DFT results

When an In atom (bonded to 5 O; 3.34 Å from the defect) at an O vacancy holding two H (charge 0; as two H on metals; the missing O was bonded to 2 In and 1 Ga; nearest metals Ga at 1.9 Å, In at 2.3 Å, In at 2.3 Å, In at 3.5 Å and Zn at 4.0 Å) in reduced-density amorphous InGaZnO4 (ρ = 4.75 g cm⁻³) is calculated with DFT (r2SCAN) (remark: such values missed their lab check, which had only other elements; a learned potential made the glass), the ¹¹⁵In nuclear quadrupole coupling constant (C_Q) is 361 MHz and the quadrupole asymmetry parameter η is 0.37.